First-principles data

DFT-r2SCAN gives LaB3O6 [Pca21, #29] a magnetic moment per atom of 0.0 μB/atom.
DFT-r2SCAN gives NaBa3Nd8Pd4O20 [I4, #79] a V/N of 15 Å3/atom.
G₀W₀@r2SCAN predicts that cubic Na2WO4 (start: r²SCAN) has a smallest vertical quasi-particle gap at the G₀W₀ level with an r²SCAN reference of 7.87 eV and a smallest vertical gap minus band gap by single-shot GW on r2SCAN orbitals of 0.00 eV.
DFT-r2SCAN gives ThGe2O6 [P-31m] a magnetic moment per atom of 0.0 μB/atom.